Calculated properties

r2SCANh gives BaCaTi2O6 [P4/mmm] a calculated energy gap of 2.98 eV. DFT (PBE) predicts that W substituting for Ti in TiCo2NiSi5 [Imm2] (1 in 4) (remark: doubtful: it includes the strain energy of another functional's geometry) has a substitution energy E_sub of 1.30 eV.